{"formula": "Zr₈S₁₂Te₃Se", "case": "2D form", "xc": "GGA-PBE", "remark": "doubtful", "work function φ [eV]": 5.12}
{"formula": "MnFe₂", "sg": "No. 164", "case": "(0001) face, 9.5 Å film", "xc": "GGA-PBE", "remark": "doubtful: it includes the strain energy of another functional's geometry", "γ_surf [J/m²]": 2.91}
{"formula": "ZrGeSi₄O₁₂", "sg": "No. 21", "xc": "rigid-ion Morse (force field)", "average volume per atom [Å^3/atom]": 16.2}
{"formula": "TaP₂", "sg": "No. 139", "case": "V_{P}⁰ center, 27-atom cell", "xc": "GGA-PBE", "DOS near EF (about ±0.4 eV) [states/eV per atom]": 0.360}
{"formula": "PtS₂", "sg": "No. 164", "case": "2D form, 1 layer", "xc": "r2SCAN+rVV10", "calculated smallest direct gap [eV]": 2.172}
{"formula": "Ga₂Al₄PAs₅", "sg": "No. 156", "case": "V_{As}⁰ center (site 2 of 5), 36-atom cell", "xc": "GGA-PBEsol", "mean outward displacement of first-shell atoms from the defect site [Å]": -0.314, "largest host-atom relaxation distance [Å]": 0.420}
{"formula": "Ga₂AlP₂As", "sg": "No. 156", "case": "(112̄0) face, 7.8 Å film", "xc": "rSCAN", "remark": "doubtful: it includes the strain energy of another functional's geometry", "γ_surf [J/m²]": 0.85}
{"formula": "ZrMo2", "sg": "I41/amd", "case": "neutral Zr vacancy, under -0.8% of biaxial strain in the (001) plane, 24-atom cell", "xc": "optB88-vdW", "DOS near EF (about ±0.4 eV) [states/eV per atom]": 0.865}